[PBE (216 sites) and PyCCE] NV⁻ in diamond at (+1.2, +1.2, 0)% strain, 3% ¹³C: isotropic ¹³C HFCC at C1 = 113 MHz, nuclear spin memories per defect = 1.07, T2,Ramsey = 0.484 µs, Hahn-echo T2 = 0.341 ms